DFT results

* wurtzite AlN co-doped with Be (16.7% of cation sites) and Ti (16.7% of cation sites), cell relaxed to zero stress, single Al32Be8Ti8N48 SQS, all units switched together via the layered hexagonal phase: DFT-LDA (remark: the same calculation in r2SCAN+rVV10 missed its lab check; real films switch at far lower fields) intrinsic coercive field from the maximum slope of the switching path, forward 12.9 MV/cm, intrinsic coercive field for backward switching, from the steepest slope of the energy path 12.9 MV/cm
* wurtzite ZnO with Na on 4.17% of the cation sites and B on 4.17% of the cation sites, stress-free, one quasi-random Zn44Na2B2O48 cell, uniform polarization reversal through the layered hexagonal structure: DFT (PBEsol) (remark: the same calculation in r2SCAN+rVV10 missed its lab check; real films switch at far lower fields) intrinsic coercive field from the maximum slope of the switching path, forward 23.6 MV/cm, intrinsic coercive field for backward switching, from the steepest slope of the energy path 23.4 MV/cm